crystal & symmetry & theory & result \\
\hline
monoclinic ordered Hf$_{0.5}$Ti$_{0.5}$CoSb & Pm & DFT (r2SCAN) & average Bader volume of Hf 14.2 Å^3; average Bader volume of Ti 11.0 Å^3; average Bader volume of Co 15.6 Å^3; average Bader volume of Sb 24.4 Å^3 \\
AgCu2RuF8 & P-1 & hybrid DFT (HSE06) & calculated electronic band gap 2.1 eV \\
cubic Rb$_{2}$ZrAt$_{6}$ & Fm-3m & r2SCAN+rVV10 & energy separation ΔE to the next valence band 0.00 eV \\
tetragonal Sr$_{2}$Pd$_{4}$CuAs$_{3}$ & P-4m2 & DFT (r2SCAN) & partial DOS of Sr 4d states at E$_{F}$ per eV and Sr atom 0.36; partial DOS of Pd 4d states at E$_{F}$ per eV and Pd atom 0.40; partial DOS of Cu 3d states at E$_{F}$ per eV and Cu atom 0.13; partial DOS of As 4s states at E$_{F}$ per eV and As atom 0.037; partial DOS of As 4p states at E$_{F}$ per eV and As atom 0.58 \\
BaYb2O4 & Pnma & DFT (r2SCAN) & hydrostatic pressure coefficient of the energy gap 1.7 meV/GPa; calculated derivative of the band gap with respect to ln V -0.22 eV; calculated derivative of the smallest direct gap with respect to ln V -0.31 eV; logarithmic derivative of the magnetic moment with respect to volume 0.02; bulk modulus of elasticity 129 GPa \\
rhombohedral Rh$_{2}$Zn$_{5}$ & R-3m & DFT (r2SCAN) & real dielectric function ε$_{1}$(633 nm) -5.8; imaginary part of the relative permittivity at 633 nm 15 \\
triclinic CuTiPSe$_{5}$ & P-1 & r2SCAN+rVV10 & E_above_hull 0.0 meV/atom; cohesion energy 3.86 eV atom⁻¹; theoretical density 4.67 g/cc \\
rhombohedral KSr$_{3}$PtO$_{6}$ & R-3c & DFT (r2SCAN) & D(E$_{F}$) 0.37 per eV per atom \\